clean RuAl(110), surface Al atom (bonded to 6 Ru and 3 Al, and to Ti of the adsorbate; 0.2 Å below the adsorbate-free surface's top heavy atom; one of 2 alike) beside intact adsorbed TiI4, θ = 1.00 nm⁻² by r²SCAN on r²SCAN+rVV10 geometries (remark: partly dissociated, with a bond stretched by over 18%; at best metastable, as a reacted form is lower) -> Bader atomic charge q(Al) in the electronic ground state 1.82 e, atoms-in-molecules (AIM) charge on Al with the core vacancy present and its charge counted 0.31 e, difference between the highest and lowest initial-state Al 2p3/2 shifts of like atoms 0.30 eV
pristine α-Al$_2$O$_3$(0001), surface Al atom (bonded to 3 O, and to C of the adsorbate; 0.5 Å above the adsorbate-free surface's top heavy atom; one of 2 alike) beside intact adsorbed MgCp2, θ = 0.73 nm⁻² by r²SCAN on r²SCAN+rVV10 geometries (remark: partly dissociated, with a bond stretched by over 18%) -> Bader atomic charge q(Al) in the electronic ground state 2.44 e, atoms-in-molecules (AIM) charge on Al with the core vacancy present and its charge counted 2.74 e
clean AlN(10$\bar{1}$0), surface Al atom (bonded to 3 N, and to Br of the adsorbate; 0.1 Å above the adsorbate-free surface's top heavy atom) beside reacted HBr (split into Br (on Al) and H (on N)), θ = 1.08 nm⁻² by r²SCAN on r²SCAN+rVV10 geometries (remark: other products may be lower) -> Bader atomic charge q(Al) in the electronic ground state 2.39 e, atoms-in-molecules (AIM) charge on Al with the core vacancy present and its charge counted 2.58 e
bare W(110) surface, Al atom (in C4H10AlO; bonded to O and C, and to 2 W of the surface) of reacted AlMe2(OiPr) (split into C4H10AlO (on W) and CH3 (on W)), θ = 0.88 nm⁻² by r²SCAN on r²SCAN+rVV10 geometries (remark: other products may be lower) -> Bader atomic charge q(Al) in the electronic ground state 1.74 e, atoms-in-molecules (AIM) charge on Al with the core vacancy present and its charge counted 0.96 e, Bader electrons gained by the adsorbate upon core-hole creation (overestimates the charge transfer) 1.60
SiO$_2$(101) (α-cristobalite, single SiOH: 4.9 nm⁻²), Al atom (bonded to C, and to O of the surface) of intact adsorbed AlMe, θ = 0.61 nm⁻² by r²SCAN on r²SCAN+rVV10 geometries -> Bader atomic charge q(Al) in the electronic ground state 1.04 e, atoms-in-molecules (AIM) charge on Al with the core vacancy present and its charge counted 1.37 e, Bader electrons gained by the adsorbate upon core-hole creation (overestimates the charge transfer) 0.38
single Al atom on Se-deficient freestanding monolayer 1H-WSe$_2$, two neighbouring Se atoms removed from the top surface, adsorption from the upper side, relaxed by r²SCAN+rVV10 -> Al Bader charge 1.37 e, μ_Al (Hirshfeld) 0.13 Bohr magnetons, net spin magnetization 1 Bohr magnetons, minimum Al–W separation 2.52 Å
Al atom inserted into amorphous Hf$_{41}$Si$_{11}$N$_{48}$, initial guess: largest voids, structure relaxed, mean across sites by DFT-r2SCAN (remark: a learned potential made the glass) -> Bader charge of Al at the transition state of the easiest hop 1.73 e, V$_B$(Al) at the TS of the lowest-E$_a$ hop 9.2 Å3, m_Al at the transition state (TS) of the lowest-barrier hop 0.0 Bohr magnetons, first-neighbor distance of Al at the saddle of the hop with the lowest activation energy 1.85 Å
bare Al(111) surface, surface Al atom (bonded to 6 Al, and to Cl and Zr of the adsorbate; 0.3 Å above the adsorbate-free surface's top heavy atom; one of 2 alike) beside intact adsorbed ZrCl4, θ = 0.91 nm⁻² by r²SCAN on r²SCAN+rVV10 geometries -> Bader atomic charge q(Al) in the electronic ground state 0.58 e, atoms-in-molecules (AIM) charge on Al with the core vacancy present and its charge counted -0.62 e
InGaZnO4 (P2/m), Al on Ga's site next to Li on Zn's site, Ga and Zn ordered in rows, charge -1, atom: Al with 5 O at 1.80 to 1.98 Å, part of the defect by DFT-r2SCAN -> ground-state q$_{Bader}$(Al) 2.50 e
single Al atom on freestanding graphene containing a C monovacancy at 6% biaxial tension, as adsorbed by r²SCAN+rVV10 -> Al Bader charge 2.36 e, μ_Al (Hirshfeld) 0.08 Bohr magnetons, net spin magnetization 1 Bohr magnetons, minimum Al–C separation 1.82 Å
monoclinic HfO2 (P21/c), Al on Hf's site next to Si on Hf's site, charge -1, atom: Al with 6 O at 1.85 to 2.01 Å, part of the defect by DFT-r2SCAN -> ground-state q$_{Bader}$(Al) 2.52 e
an extra Al atom in amorphous SiO2 of low density, charge 0, mean over cells by DFT-r2SCAN (remark: the glass is a bond-switching model) -> Bader charge of Al at the migration saddle point 0.83 e, net spin moment at the migration saddle point 1 Bohr magnetons, shortest interatomic distance to Al at the migration transition state 1.90 Å, strain energy of the glass at the transition state of migration 3.42 eV